| crystal | symmetry | system | functional | remark | ΔE_sub [eV] |
|---|---|---|---|---|---|
| ZnCu6O8 | I4/mmm, No. 139 | F at the O position (F_O), 1 of 16 replaced | HSE06 | - | -1.24 |
| AlCuCaBa | R3m, No. 160 | Ni at the Al position (Ni_Al), 1 of 7 replaced | HSE06 | - | 0.39 |
| Pb7S2Se3Te2 | P-1, No. 2 | Cl at the Se position (Cl_Se) (site 1 of 2), 1 of 6 replaced | MACE-MPA-0 (machine-learned potential) | - | -0.64 |
| SnSr2O4 | P42/ncm, No. 138 | Bi at the Sn position (Bi_Sn), 1 of 4 replaced | TM | doubtful: it includes the strain energy of another functional's geometry | 3.17 |
| A15 AlNb3 | Pm-3n, No. 223 | Ir at the Al position (Ir_Al), 1 of 8 replaced | r2SCAN+SOC | - | -1.40 |
| Al3AsSb2 | Pm, No. 6 | Si at the Al position (Si_Al) (site 4 of 6), 1 of 12 replaced | PET-MAD-S 1.6 (machine-learned potential) | - | 1.34 |
| Au3Nb | P4/mmm, No. 123 | Ag at the Au position (Ag_Au) (next to 8 Au and 4 Nb), 1 of 24 replaced | r2SCAN+SOC | doubtful: it includes the strain energy of another functional's geometry | 0.42 |
| Ba2Mg6Ge3 | P31m | Sn substituting for Ge, 1 in 9 | SevenNet-0 (machine-learned potential) | - | -0.03 |
| L21 Co2MnSi | - | Ir at the Co position (Ir_Co), 1 of 16 replaced | vdW-DF2 | doubtful: it includes the strain energy of another functional's geometry | 0.22 |
| Co2MoSi3 | R3m | Al substituting for Si (site 1 of 3), 1 in 12 | LDA | doubtful: it includes the strain energy of another functional's geometry | 0.47 |
| GaFeGe | Fddd, No. 70 | Si at the Ge position (Si_Ge), 1 of 12 replaced | HSE06 | doubtful: it includes the strain energy of another functional's geometry | -0.06 |
| Y4Pd2Ag | R-3m | In substituting for Pd, 1 in 8 | PET-OMat-S (machine-learned potential) | - | 0.82 |
| Zn2MgS3 | Cm, No. 8 | In at the Zn position (In_Zn), 1 of 10 replaced | BEEF-vdW | doubtful: it includes the strain energy of another functional's geometry | 1.77 |
| PtBr2I2 | C2/m, No. 12 | Se at the Br position (Se_Br), 1 of 10 replaced | r2SCAN+D3(BJ) | - | 1.60 |
| enargite-type Cu3SbS4 | - | Hf at the Sb position (Hf_Sb), 1 of 4 replaced | HSE06 | - | -3.28 |
| Ga3NiCa3 | P-1, No. 2 | Fe at the Ni position (Fe_Ni), 1 of 4 replaced | r2SCAN | doubtful | 1.02 |